Au5Ag6Cu (Immm), neutral Ag vacancy (next to 4 Ag, 6 Au and 2 Cu), 36-atom cell, from the pure elements / r2SCAN / formation energy E_f 0.7 eV
La₂NbO₅ (#87), neutral lanthanum antisite on the niobium site (LaNb), vs. pure elements, 32 atoms/cell / HSE06 (remark: doubtful: it includes the strain energy of another functional's geometry) / formation energy E_f 1.0 eV
BaPdSnSi₂ (#107), neutral palladium antisite on the silicon site (PdSi), vs. pure elements, 25 atoms/cell / PBEsol / formation energy E_f 0.2 eV
CaPd₂P₂ (#10), neutral phosphorus antisite on the palladium site (PPd) (site 2 of 2), vs. pure elements, 30 atoms/cell / HSE06 (remark: doubtful: it includes the strain energy of another functional's geometry) / formation energy E_f 2.7 eV
CsRb₄F₅ (#12), neutral cesium antisite on the rubidium site (CsRb) (site 2 of 2), vs. pure elements, 30 atoms/cell / r2SCAN+D3(BJ) / formation energy E_f 0.1 eV
SnGe₃Si₁₂ (#8), neutral interstitial silicon (Siᵢ), vs. pure elements, 48 atoms/cell / optB86b-vdW (remark: doubtful: it includes the strain energy of another functional's geometry) / formation energy E_f 2.5 eV
NbW₃Se₅Te₃ (#156), neutral selenium-site vacancy (VSe) (site 1 of 5), vs. pure elements, 36 atoms/cell / rVV10 / formation energy E_f 3.1 eV
RbAuZnS₂ (#67), neutral gold antisite on the sulfur site (AuS), vs. pure elements, 30 atoms/cell / PET-MAD-S 1.6 (machine-learned potential) / formation energy E_f 2.7 eV
Y₃In₃ZrTe₈ (#166), neutral zirconium antisite on the indium site (ZrIn), vs. pure elements, 30 atoms/cell / r2SCAN / formation energy E_f 0.8 eV
Sc₅In₃N₈ (#65), neutral scandium antisite on the indium site (ScIn) (site 3 of 3), vs. pure elements, 32 atoms/cell / HSE06 (remark: doubtful: it includes the strain energy of another functional's geometry) / formation energy E_f -4.9 eV
CaScSb (#129), neutral xenon in an interstitial position (Xeᵢ), vs. pure elements, 24 atoms/cell / PBEsol / formation energy E_f 4.8 eV
La₃Ni₈Sn (#8), neutral tin antisite on the nickel site (SnNi) (site 3 of 4), vs. pure elements, 36 atoms/cell / HSE06 (remark: doubtful: it includes the strain energy of another functional's geometry) / formation energy E_f -0.1 eV
AgCu7 (P2/m), neutral Ag vacancy, 32-atom cell, Cu-rich / r2SCAN / formation energy E_f 1.0 eV
TiSnS₂Se₂ (#156), neutral titanium-site vacancy (VTi) (site 2 of 2), vs. pure elements, 48 atoms/cell / HSE06+D3(BJ) (remark: doubtful: it includes the strain energy of another functional's geometry) / formation energy E_f 6.2 eV
Ni₂AgTe₃ (#164), neutral silver antisite on the nickel site (AgNi) (next to 6 Te), vs. pure elements, 36 atoms/cell / optB86b-vdW (remark: doubtful: it includes the strain energy of another functional's geometry) / formation energy E_f 0.4 eV
Cs2SnHgBr6 (Fm-3m), neutral Cs vacancy, 40-atom cell, from the pure elements / PBEsol (remark: doubtful) / formation energy E_f 3.3 eV